B3LYP-D4/C-PCM predicts that the first transition state in the aqueous cleavage of the Si-N bond of Si(NH2)2(OH)-NHSiH3 (a cluster model of silicon nitride) by water (helped by H3PO4) (3 further explicit waters, etchant at 1 mol/L, associative path; at this point: Si-O forms) (remark: the vibrations don't confirm a saddle) has a Si–N distance to the leaving group of 1.695 Å, a magnitude of the imaginary vibrational frequency of 13 cm^-1, a length of the forming Si–O bond of 3.076 Å and an entering group–reaction centre–leaving group angle of 81 °. B3LYP-D4/C-PCM gives the third TS of aqueous Si–N bond scission by H$_3$PO$_4$ in Si(NHSiH$_3$)(NH$_2$)$_2$-NH$_2$ (a molecular model of silicon nitride) (3 further explicit waters, etchant at 1 mol/L, associative path; at this point: H transfer) a Si–N distance to the leaving group of 1.983 Å and a magnitude of the imaginary vibrational frequency of 774 cm^-1. B3LYP-D4/C-PCM predicts that the second intermediate in the aqueous cleavage of the Si-N bond of Si(NH2)3-N(SiH3)2 (a cluster model of silicon nitride) by F⁻ with NH4⁺ (3 further explicit waters, etchant at 1 mol/L, its parts already together, associative path; at this point: adduct) has a Si–N distance to the leaving group of 1.764 Å, a Si–O distance to the incoming group of 1.647 Å and an angle θ between the newly formed bond and the bond to the leaving group (LG) of 114 °. B3LYP-D4/C-PCM gives the fourth transition state in the aqueous cleavage of the Si-N bond of Si(NH2)2F-NHSiH3 (a cluster model of silicon nitride) by HF2⁻ (3 further explicit waters, etchant at 1 mol/L, associative path; at this point: H transfer) a Si–N distance to the leaving group of 2.028 Å and a magnitude of the imaginary vibrational frequency of 986 cm^-1. B3LYP-D4/C-PCM gives SiCl(OH)$_2$–NHSiH$_3$ in aqueous solution (unreacted, with the bond to be attacked shown as a dash) a Si–N distance to the leaving group of 1.688 Å. B3LYP-D4/C-PCM predicts that the second intermediate in the aqueous cleavage of the Si-N bond of Si(CH3)(NH2)2-NHSiH3 (a cluster model of SiCN) by acid hydrolysis with H3O⁺ (3 further explicit waters, etchant at 1 mol/L, associative path; at this point: adduct) has a Si–N distance to the leaving group of 1.742 Å, a Si–O distance to the incoming group of 1.809 Å and an angle θ between the newly formed bond and the bond to the leaving group (LG) of 91 °. B3LYP-D4/C-PCM predicts that the fourth intermediate in the aqueous cleavage of the Si-N bond of Si(SiH3)(NH2)2-NHSiH3 (a cluster model of silicon-rich nitride) by water (helped by H3PO4) (3 further explicit waters, etchant at 1 mol/L, associative path; at this point: adduct) has a Si–N distance to the leaving group of 2.003 Å, a Si–O distance to the incoming group of 1.671 Å and an angle θ between the newly formed bond and the bond to the leaving group (LG) of 85 °. B3LYP-D4/C-PCM gives the sixth transition state in the aqueous cleavage of the Si-N bond of Si(NH2)3-NH2 (a cluster model of silicon nitride) by water (helped by H2PO4⁻) (3 further explicit waters, etchant at 1 mol/L, associative path; at this point: Si-O breaks and H transfer) a Si–N distance to the leaving group of 1.973 Å and a magnitude of the imaginary vibrational frequency of 101 cm^-1. B3LYP-D4/C-PCM predicts that the first intermediate in the aqueous cleavage of the Si-N bond of SiF3-N(SiH3)2 (a cluster model of silicon nitride) by water (helped by F⁻) (3 further explicit waters, etchant at 1 mol/L, associative path; at this point: adduct) has a Si–N distance to the leaving group of 1.733 Å. B3LYP-D4/C-PCM gives Si(NHSiH$_3$)$_2$F-NHSiH$_3$ (silicon nitride cluster model) + H2O at the first intermediate of H$_2$SO$_4$-assisted Si-N cleavage in aqueous solution (3 further explicit waters, etchant at 1 mol/L, its parts already together, associative path; at this point: adduct) a Si–N distance to the leaving group of 1.874 Å, a Si–O distance to the incoming group of 1.849 Å and an angle θ between the newly formed bond and the bond to the leaving group (LG) of 87 °. B3LYP-D4/C-PCM predicts that the second transition state in the aqueous cleavage of the Si-N bond of SiH2(NH2)-NHSiH3 (a cluster model of hydrogen-rich nitride or polysilazane) by water (helped by H3PO4) (3 further explicit waters, etchant at 1 mol/L, associative path; at this point: 2 H transfers) has a Si–N distance to the leaving group of 1.803 Å and a magnitude of the imaginary vibrational frequency of 881 cm^-1. B3LYP-D4/C-PCM predicts that the third TS of aqueous Si–N bond scission by HF in Si(NHSiH$_3$)$_2$F-NHSiH$_3$ (a molecular model of silicon nitride) (3 further explicit waters, etchant at 1 mol/L, associative path; at this point: Si-N breaks) has a Si–N distance to the leaving group of 3.044 Å and a magnitude of the imaginary vibrational frequency of 32 cm^-1. B3LYP-D4/C-PCM gives the second transition state in the aqueous cleavage of the Si-N bond of Si(OH)3-NH2 (a cluster model of silicon nitride) by water (helped by NH3) (3 further explicit waters, etchant at 1 mol/L, associative path; at this point: H transfer) a Si–N distance to the leaving group of 2.024 Å and a magnitude of the imaginary vibrational frequency of 574 cm^-1. B3LYP-D4/C-PCM predicts that the second transition state in the aqueous cleavage of the Si-N bond of Si(NH2)2-NH in the ring Si(NH2)2NH(SiH2NH) (a cluster model of silicon nitride) by H3PO4 (3 further explicit waters, etchant at 1 mol/L, associative path; at this point: 2 H transfers) has a Si–N distance to the leaving group of 1.908 Å and a magnitude of the imaginary vibrational frequency of 863 cm^-1. B3LYP-D4/C-PCM gives the second transition state in the aqueous cleavage of the Si-N bond of Si(NH2)-NH at a corner of the cage Si4(NH)6, whose other corners bear H (a cluster model of silicon nitride) by water (helped by H3PO4) (3 further explicit waters, etchant at 1 mol/L, associative path; at this point: Si-N breaks and H transfer) a Si–N distance to the leaving group of 2.329 Å and a magnitude of the imaginary vibrational frequency of 117 cm^-1. B3LYP-D4/C-PCM gives the fourth transition state in the aqueous cleavage of the Si-N bond of Si(OH)3-NHCH3 (a cluster model of SiCN) by F⁻ (3 further explicit waters, etchant at 1 mol/L, associative path; at this point: Si-N breaks) a Si–N distance to the leaving group of 2.565 Å and a magnitude of the imaginary vibrational frequency of 46 cm^-1. B3LYP-D4/C-PCM predicts that the first intermediate in the aqueous cleavage of the Si-N bond of Si(OH)3-NHSi(CH3)3 (a cluster model of SiCN) by F⁻ (3 further explicit waters, etchant at 1 mol/L, associative path; at this point: adduct) has a Si–N distance to the leaving group of 1.750 Å, a Si–F distance to the incoming group of 1.784 Å and an angle θ between the newly formed bond and the bond to the leaving group (LG) of 89 °. B3LYP-D4/C-PCM gives the second transition state in the aqueous cleavage of the Si-N bond of SiF2-NH in the ring SiF2NH(SiH2NH)2 (a cluster model of silicon nitride) by HF (3 further explicit waters, etchant at 1 mol/L, associative path; at this point: 2 H transfers) a Si–N distance to the leaving group of 1.765 Å and a magnitude of the imaginary vibrational frequency of 521 cm^-1. B3LYP-D4/C-PCM gives the third intermediate in the aqueous cleavage of the Si-N bond of Si(NH2)3-NHSi(CH3)3 (a cluster model of SiCN) by HF (3 further explicit waters, etchant at 1 mol/L, associative path; at this point: adduct) a Si–N distance to the leaving group of 2.056 Å, a Si–F distance to the incoming group of 1.719 Å and an angle θ between the newly formed bond and the bond to the leaving group (LG) of 179 °. B3LYP-D4/C-PCM gives the sixth transition state in the aqueous cleavage of the Si-N bond of Si(NH2)2F-NHSiH3 (a cluster model of silicon nitride) by water (helped by H2PO4⁻) (3 further explicit waters, etchant at 1 mol/L, associative path; at this point: H transfer) a Si–N distance to the leaving group of 1.778 Å and a magnitude of the imaginary vibrational frequency of 564 cm^-1. B3LYP-D4/C-PCM gives the fifth transition state in the aqueous cleavage of the Si-N bond of Si(NHSiH3)F2-NHSiH3 (a cluster model of silicon nitride) by water (helped by H3PO4) (3 further explicit waters, etchant at 1 mol/L, associative path; at this point: H transfer) a Si–N distance to the leaving group of 1.945 Å and a magnitude of the imaginary vibrational frequency of 858 cm^-1. B3LYP-D4/C-PCM predicts that the fourth intermediate in the aqueous cleavage of the Si-N bond of Si(NH2)3-NH2 (a cluster model of silicon nitride) by water (helped by acetic acid) (3 further explicit waters, etchant at 1 mol/L, associative path; at this point: adduct) has a Si–N distance to the leaving group of 1.716 Å, a Si–O distance to the incoming group of 1.667 Å and an angle θ between the newly formed bond and the bond to the leaving group (LG) of 120 °. B3LYP-D4/C-PCM gives TS2 for Si–N bond cleavage in Si(NH$_2$)(OH)$_2$–N(SiH$_3$)$_2$ (silicon nitride cluster model) by HF$_2$⁻ in water (3 further explicit waters, etchant at 1 mol/L, associative path; at this point: Si-F forms) a Si–N distance to the leaving group of 1.776 Å, a magnitude of the imaginary vibrational frequency of 107 cm^-1, a length of the forming Si–F bond of 2.515 Å and an entering group–reaction centre–leaving group angle of 169 °. B3LYP-D4/C-PCM predicts that the second transition state in the aqueous cleavage of the Si-N bond of Si(SiH3)2(NH2)-NHSiH3 (a cluster model of silicon-rich nitride) by acid hydrolysis with H3O⁺ (3 further explicit waters, etchant at 1 mol/L, associative path; at this point: 2 H transfers) has a Si–N distance to the leaving group of 1.808 Å and a magnitude of the imaginary vibrational frequency of 602 cm^-1. B3LYP-D4/C-PCM gives the third intermediate in the aqueous cleavage of the Si-N bond of Si(NH2)2(OH)-NHSiH3 (a cluster model of silicon nitride) by water (helped by acetic acid) (3 further explicit waters, etchant at 1 mol/L, associative path; at this point: adduct) a Si–N distance to the leaving group of 1.731 Å. B3LYP-D4/C-PCM predicts that the second intermediate in the aqueous cleavage of the Si-N bond of Si(NH2)3-NHSiH3 (a cluster model of silicon nitride) by HF with H3O⁺ (3 further explicit waters, etchant at 1 mol/L, its parts already together, associative path; at this point: adduct) has a Si–N distance to the leaving group of 1.767 Å. B3LYP-D4/C-PCM gives the second intermediate in the aqueous cleavage of the Si-N bond of Si(NH2)3-NHBH2 (a cluster model of SiBN) by water (3 further explicit waters, in pure water, associative path; at this point: adduct) a Si–N distance to the leaving group of 1.869 Å. B3LYP-D4/C-PCM gives the third intermediate in the aqueous cleavage of the Si-N bond of Si(NH2)2-NH in the ring Si(NH2)2NH(SiH2NH)2 (a cluster model of silicon nitride) by HF with H3O⁺ (3 further explicit waters, etchant at 1 mol/L, its parts already together, associative path; at this point: adduct) a Si–N distance to the leaving group of 1.812 Å. B3LYP-D4/C-PCM predicts that the fifth intermediate in the aqueous cleavage of the Si-N bond of Si(NH2)F2-NHSiH3 (a cluster model of silicon nitride) by water (helped by H3PO4) (3 further explicit waters, etchant at 1 mol/L, associative path; at this point: adduct) has a Si–N distance to the leaving group of 1.917 Å, a Si–O distance to the incoming group of 1.625 Å and an angle θ between the newly formed bond and the bond to the leaving group (LG) of 96 °. B3LYP-D4/C-PCM gives the first intermediate (INT1) in the aqueous reaction of HF with Si(NH$_2$)F$_2$-NH$_2$ (silicon nitride cluster model, Si-N scission) (3 further explicit waters, etchant at 1 mol/L, associative path; at this point: adduct) a Si–N distance to the leaving group of 1.687 Å, a Si–O distance to the incoming group of 1.829 Å and an angle θ between the newly formed bond and the bond to the leaving group (LG) of 91 °. B3LYP-D4/C-PCM gives the first transition state for Si–N bond cleavage in Si(OH)$_3$-NHCH$_3$ (SiCN cluster model) by HF in water (3 further explicit waters, etchant at 1 mol/L, associative path; at this point: Si-F forms) a Si–N distance to the leaving group of 1.870 Å, a magnitude of the imaginary vibrational frequency of 129 cm^-1, a length of the forming Si–F bond of 2.411 Å and an entering group–reaction centre–leaving group angle of 179 °. B3LYP-D4/C-PCM gives the third transition state in the aqueous cleavage of the Si-N bond of Si(OPO(OH)2)(OH)2-NHSiH3 (a cluster model of nitride in phosphoric acid) by acid hydrolysis with H3O⁺ (3 further explicit waters, etchant at 1 mol/L, associative path; at this point: Si-N breaks) a Si–N distance to the leaving group of 2.565 Å and a magnitude of the imaginary vibrational frequency of 107 cm^-1.